Formula	Symmetry	Functional	Remark	Result
Pd<sub>3</sub>CeCs<sub>2</sub>F<sub>12</sub>	R-3m, no. 166	HSE06	-	calculated E<sub>g</sub> (direct) 3.19 eV; calculated electronic band gap E<sub>g</sub> with SOC included 3.04 eV
hexagonal intermetallic Tb5NiPb3	No. 193	r2SCAN	4f levels left out	calculated E<sub>g</sub> 0.00 eV
Ga<sub>4</sub>Ag<sub>4</sub>Mg<sub>5</sub>	I4/m, no. 87	r2SCAN	-	mean Mg Bader volume 7.7 Å3; mean Ag Bader volume 32.7 Å3; mean Ga Bader volume 19.3 Å3
Mg<sub>2</sub>LaCa<sub>2</sub>	Cmcm, no. 63	r2SCAN	-	mean Ca Bader volume 20.8 Å3; mean La Bader volume 44.4 Å3; mean Mg Bader volume 41.2 Å3
AgPdLaGe<sub>2</sub>	I-4m2, no. 119	r2SCAN	-	volume per atom 20.1 A^3/atom
TiFe2Co3	Cmmm	r2SCAN	-	electric field gradient V<sub>zz</sub> at Ti 0.42 ×10²¹ V/m²; EFG asymmetry parameter η at the Ti site 0.18; Ti quadrupolar coupling magnitude 2.51 MHz; highest pure quadrupole resonance frequency of titanium 0.536 MHz
Mg4ZnGa5	P4/mmm	r2SCAN	-	ε″ (interband, 0.5 eV) 186; ε″ (interband, 0.75 eV) 48; ε″ (interband, 1 eV) 20; ε″ (interband, 1.25 eV) 11; ε″ (interband, 1.5 eV) 7.0; ε″ (interband, 2 eV) 5.8
NiCu<sub>2</sub>F<sub>6</sub>	C2/c, no. 15	r2SCAN+U	-	ΔH<sub>f</sub> -1.93 eV/atom
MnScP	P-62m, no. 189	r2SCAN	-	Mn quadrupolar coupling magnitude 13.7 MHz; highest pure quadrupole resonance frequency of manganese 4.11 MHz
MnAuSn2	P-3m1	r2SCAN	-	number of 3d electrons per manganese atom in filled states 5.6; E<sub>F</sub>-referenced center of mass of the occupied Mn 3d partial DOS -3.35 eV; number of 5d electrons per gold atom in filled states 9.5; E<sub>F</sub>-referenced center of mass of the occupied Au 5d partial DOS -5.56 eV; number of 5s electrons per tin atom in filled states 1.6; E<sub>F</sub>-referenced center of mass of the occupied Sn 5s partial DOS -7.40 eV
AlZnHf	P6<sub>3</sub>/mmc, no. 194	r2SCAN	-	unscreened free-electron (Drude) plasma energy 4.45 eV; lowest unscreened intraband plasma energy over electric-field directions 3.26 eV; first (lowest) plasmon energy 16.40 eV; solar-weighted absorptance of an optically thick sample 48 %; visible light transmittance of a 10 nm film 26 %; spectral width of the hyperbolic regime 0.00 eV
AlGaZr	P-6m2, no. 187	r2SCAN	-	number of 3p electrons per aluminum atom in filled states 2.2; E<sub>F</sub>-referenced center of mass of the occupied Al 3p partial DOS -3.78 eV